Calculated properties

Calculations on the band of the O-H stretch of weakly hydrogen-bonded OH bonded to Si (the 2nd highest in wavenumber of 3 such; one mode per cell) at the reacting site after the step Zr-O-H* + HfCl4 → Zr-O-HfCl3* + HCl (earlier: ZrCl4 binds at O-H and loses Cl as HCl, then H2O replaces the grafted group's Cl with OH, releasing HCl (three times)) on α-cristobalite SiO2(101) surface with 4.9 single silanol groups per nm² (cell covering 1.6 square nanometres) with rev-vdW-DF2 (remark: not checked against measurements; the product may have lower forms) yield an infrared intensity I⊥ (per cell, field perpendicular to the surface plane) of 180 km/mol.